Simulation summary

Mn2VGa (space group P4/mmm)
functional: r2SCAN
mean Bader basin volume (Mn): 13.6 Å³
mean Bader basin volume (V): 12.1 Å³
mean Bader basin volume (Ga): 16.0 Å³